DFT results

Q: What does r²SCAN give for an In_{Si} center in SrPd2GaSi (P4/nmm) (substitution level 1/8)?
A: The N(E) within ~0.4 eV of EF is 0.491 states/eV per atom.

Task: estimate the GAM result for a (110) slab of TiMnRhGe (~13 Å thick, outermost Ge replaced by Pb).
Answer: magnetic moment per atom 0.26 Bohr magnetons per atom

Q: What does mBEEF give for a V_{Ti}^{0} center (11-fold site) in Ti6AuAs2 (P31m) (vs. pure elements, 27 atoms/cell) (remark: doubtful: it includes the strain energy of another functional's geometry)?
A: The E_f is 1.92 eV.

Task: estimate the PBEsol result for PdNi2B (Cmcm).
Answer: B0 237 GPa

Q: What does PBEsol give for a Hg_{Al} center (site 4 of 6) in ordered Sc0.25Al0.75N (P3m1) (substitution level 1/18) (remark: doubtful: the moment doesn't fit the electron count, so bands are partly filled on this k-mesh)?
A: The total spin magnetic moment of the cell is 0.840 μB and the max. atomic spin moment ms is 0.142 μB.

Task: estimate the r²SCAN result for Y6AsSb5 (C2/m).
Answer: mean atomic volume 29.0 Å³ per atom

Task: estimate the TASK result for a (100) slab of ordered Ga0.2Al0.8N (I-4) (d_slab = 13.9 Å).
Answer: electron affinity (EA) 3.81 eV

Task: estimate the r²SCAN result for a Sb_{Mo} center (site 2 of 2) in Mo3VS6Se2 (P-6m2) (substitution level 1/9) (remark: doubtful: the moment doesn't fit the electron count, so bands are partly filled on this k-mesh).
Answer: computed energy gap between occupied and unoccupied states 0.000 eV

Task: estimate the HSE06 result for a (101) slab of Ag3Te2 (P-42_1m) (d_slab = 8.3 Å) (remark: doubtful: it includes the strain energy of another functional's geometry).
Answer: surface formation energy 0.18 J/m²

Q: What does HSE06 give for the (010) surface of PtNi3Si4 (P21/m) (8.5 Å film)?
A: The N(E) within ~0.2 eV of EF is 0.214 states/eV per atom.

Task: estimate the HISS result for the (101) surface of Ti5AlSb2 (I4/mcm) (6.9 Å film).
Answer: E_vac − EF 3.78 eV

Task: estimate the r²SCAN result for a (100) slab of PtPd6Au2 (C2/m) (d_slab = 8.3 Å).
Answer: N(E) within ~0.2 eV of EF 1.567 states/eV per atom

Task: estimate the rVV10 result for a (001) slab of RbNaMgO2 (film thickness ~9 Å, plane indexed on the ordered lattice, K replacing the outermost Rb atoms).
Answer: electron affinity (EA) 2.22 eV

Q: What does r²SCAN give for a neutral Se vacancy in a sheet of HgSe (32-atom cell) (remark: doubtful)?
A: The electron affinity (EA) is 4.20 eV.

Q: What does r²SCAN give for YAgSSe (P2_1)?
A: The formation energy from the elements is -1.51 eV/atom.

Task: estimate the r²SCAN result for the (100) surface of RhAg2Zn5 (I4/mmm) (9.8 Å film).
Answer: N(E) within ~0.2 eV of EF 0.243 states/eV per atom

Task: estimate the PBEsol result for Y2AgSn (P4/mmm).
Answer: formation energy from the elements -0.57 eV/atom

Task: estimate the r²SCAN result for a neutral Ga vacancy in Zr4GaN3 (P63/mmc) (48-atom cell).
Answer: average displacement of first-nearest-neighbor atoms away from the defect site -0.021 Å and maximum atomic displacement in the host lattice 0.085 Å

Q: What does rVV10 give for Nb2TiSe6 (C2/m) (remark: without LO-TO splitting)?
A: The highest phonon wavenumber at q = 0 (without LO–TO splitting) is 285 cm⁻¹.

Task: estimate the BEEF-vdW result for a (001) slab of Rh4InSe8 (F-43m) (d_slab = 15.8 Å).
Answer: N(E) within ~0.2 eV of EF 0.505 states/eV per atom

Q: What does r²SCAN give for a W_{Mg} center in antifluorite Mg2C (substitution level 1/32)?
A: The lattice constant a is 5.422 Å, the average distance from the dopant site to its 4 nearest neighbors is 2.202 Å and the change in average atomic volume is -0.023 %.

Q: What does SCAN+rVV10 give for a Mg_{Ba}^{0} center in Ba2Mg3Al (R-3m) (calculated in a cell of 24 atoms)?
A: The N(E) within ~0.4 eV of EF is 0.719 states/eV per atom.

Q: What does HSE06 give for Sb substituting for Ti (site 1 of 2) in Cu2Ti3O8 (C2/m) (1 in 6) (remark: not the ground state)?
A: The computed largest eigenvalue gap in the neighborhood of the Fermi level is 2.525 eV, the computed energy gap between occupied and unoccupied states is 0.000 eV, the total spin magnetic moment of the cell is 3 μB and the max. atomic spin moment ms is 0.698 μB.

Q: What does PBEsol give for the (10-10) surface of Ba2LaAg6 (P6/mmm) (21.6 Å film)?
A: The E_vac − EF is 2.97 eV.